Computed values

optB88-vdW run on SrHN (Cmcm) finished: directionally averaged hole effective mass (harmonic mean) = 0.547 mₑ
r2SCAN+D3(BJ) run on Ba4AsP(101) surface (P4/mmm), 4.4 Å slab finished: specific surface energy = 0.48 J/m^2
v2-sregTM run on Ti-Ru-Al compound Ti3Ru4Al, (100)-oriented film, approximately 9 Å thick, {110} in cubic notation, with iridium replacing the outermost aluminum finished: DOS near EF (about ±0.2 eV) = 0.843 states/eV per atom
BEEF-vdW run on Ru-Co compound RuCo6 (R-3m) (remark: doubtful: it includes the strain energy of another functional's geometry) finished: formation energy = 0.13 eV/atom